Calculated properties

Q: What does r2SCAN meta-GGA give for the I interstitial in IrSi (iridium monosilicide) [Pnma] (competing low-energy geometry, I_Si plus the kicked-out Si in an off-lattice position, I coordination: 6 Ir + 2 Si, d(I–nearest ideal Si site) = 0.12 Å)?
A: The Bader charge of I is 0.33 e and the Bader volume of I is 19.1 Å³.